Computed values

[DFT-r2SCAN] amorphous InGaZnO4, O atom (bonded to 1 In, 2 Ga and 1 Zn at 1.87 to 2.26 Å), defect-free, quenched sample 5 (remark: such values missed their lab check; a learned potential made the glass; the sign means little, as η is near 1): ¹⁷O quadrupole coupling constant (C_Q) = 2.06 MHz, electric-field-gradient (EFG) asymmetry η = 0.96